First-principles data

With LAK on r²SCAN geometries, we obtain for an O atom (bonded to 1 In, 1 Ga and 1 Zn at 1.80 to 2.13 Å) in am-InGaZnO₄ (quenched sample no. 7, free of defects) (remark: such values missed their lab check; a learned potential made the glass) a quadrupole coupling C_Q of ¹⁷O of 3.91 MHz. Calculations on the reaction Ga* + F* + H2O(g) → Ga(OH)* + HF(g) at a top Ga atom (originally bonded to 3 F and 2 O) on fluorinated β-Ga₂O₃ (010) surface with an F coverage of 11.6 nm⁻² (lateral cell area of 1.37 nm²) with r²SCAN+rVV10 (remark: not checked against measurements; the surface is metastable, as it has a lower form) yield a reaction energy of the ligand's uptake of -0.08 eV. With B3LYP-D4/C-PCM, we obtain for the first transition state in the aqueous cleavage of the In-N bond of [In(OH)3-NH2]⁻ (a cluster model of InN in an alkali) by H2O2 (keeping its O-O bond) (3 further explicit waters, etchant at 1 mol/L, a path on which the metal first binds the new group; at this point: In-O forms and 2 H transfers) a In-N distance (bond to the leaving group) of 2.277 Å, a magnitude of the imaginary frequency of 340 cm-1, a In-O distance (forming bond) of 2.582 Å and an angle between the forming bond and the bond to the leaving group of 77 degrees. With HSE06 at r²SCAN's lattice, we obtain for C substituting for O next to a H interstitial in corundum (Al₂O₃) (charge 0, C1 symmetry, local vibrational mode: the highest of 2, mainly a stretch of C-H) a harmonic wavenumber of 3158 cm-1. With harmonic transition-state theory on rev-vdW-DF2, we obtain for the reaction AlH3Cl* + Cu* → AlH2Cl* + CuH* on Cu(111) (remark: this method missed its lab check on barriers; the saddle is only one stage's, and another may be higher; DFT didn't follow the whole path) a log10 of the forward rate constant in s⁻¹ (200 °C, per site at unit coverages) of 11.5, a log10 of the forward rate constant in s⁻¹ (300 °C, per site at unit coverages) of 11.8, a log10 of the forward rate constant in s⁻¹ (400 °C, per site at unit coverages) of 12.0 and a log10 of the backward rate constant in s⁻¹ (300 °C, per site at unit coverages) of 12.7. Calculations on B substituting for Ga in wurtzite GaN (space group P6₃mc) (charge +1, spin 1/2, about C3v symmetry, nucleus: B with 3 N at 1.53 Å, part of the defect, 2.75 Å from the atom with the most spin) with PBEsol on HSE06 geometries yield an isotropic ¹¹B hyperfine coupling a of 0.78 MHz, an axial ¹¹B hyperfine coupling b (A∥ = a + 2b) of 0.40 MHz, a quadrupole coupling eQVzz/h of ¹¹B of 3.37 MHz and a net spin on the atom (in its Voronoi cell) of -0.001 electrons. Calculations on a Ga atom (bonded to 4 O; 3.12 Å from the defect) at interstitial H (charge +1; as a hydroxyl; nearest metals In at 2.6 Å, In at 2.7 Å, In at 2.8 Å, Ga at 2.8 Å and In at 3.0 Å) in amorphous In-Ga-Zn oxide (In:Ga:Zn = 3:1:1) with LAK on r²SCAN geometries (remark: such values missed their lab check; a learned potential made the glass) yield a quadrupole coupling C_Q of ⁷¹Ga of 10.6 MHz. Calculations on Rh(C₂H₄)–acac bond cleavage in Rh(C₂H₄)(acac)*, leaving Rh(C₂H₄)* and acac*, on Rh(111) (acac: acetylacetonate) with rev-vdW-DF2 (remark: this method puts whole depositions too far uphill) yield a reaction energy (each species adsorbed separately) of 0.02 eV. Calculations on Pca21-phase ZrO₂ with tin on 3.12% of its cation sites and charge-uncompensated vacancies on 1.56% of its O sites (zero external stress, random alloy modelled by one Zr₃₁SnO₆₃ SQS) with hybrid DFT (HSE06) (remark: not checked against measurements) yield a Hill bulk modulus of 195 GPa and a Hill shear modulus of 102 GPa. Calculations on a C atom (bonded to 1 O at 1.43 Å and 3 Si at 1.88 to 1.95 Å; bonded to the added O; 0.7 Å into the 4H-SiC from the interface at the C face (000-1) of 4H-SiC) at interstitial O (charge -2; 0.6 Å into the amorphous SiO2 from the interface at the C face (000-1) of 4H-SiC) in a stack of nitrided SiO2 on the polar faces of 4H-SiC with PBEsol ΔSCF on HSE06 geometries (remark: atoms' shifts narrowly missed their lab check; one small model of the interface; a lower structure may be missing) yield a core-level C 1s binding-energy shift (relative to the mean line inside the 4H-SiC without the defect) of 0.59 eV, an initial-state part of the C 1s shift (relative to the mean line inside the 4H-SiC without the defect) of 0.35 eV and a final-state (screening) part of the C 1s shift (relative to the mean line inside the 4H-SiC without the defect) of 0.24 eV. With DFT (PBEsol), we obtain for the Ruddlesden-Popper phase Ba₂HfO₄ (stress-free, space group I4/mmm, the ideal Ruddlesden-Popper cell's axes a ≤ b, single domain at 0 K and fixed strain) (remark: not checked against measurements) a permittivity between fields of ±1 MV/cm (along b) of 42.2, a polarization induced by 1 MV/cm (along b) of 3.65 μC/cm² and an energy density stored at 1 MV/cm (along b) of 1.81 J/cm³. Calculations on the product adduct in the gas-phase ligand-exchange reaction of BBr₃ with AlCl₃ to give BBr₂Cl and AlBrCl₂ (total electron spin 0) with ωB97X-D3(BJ) yield an entropy at 298 K and 1 bar relative to the separated reactants of -143.8 J/(mol K), a Br-Al distance (additional bond between the two reactants) of 2.62 Å, a Br-Al Mayer bond order (additional bond between the two reactants) of 0.41 and a total Hirshfeld charge on the first reactant's atoms of 0.07 e.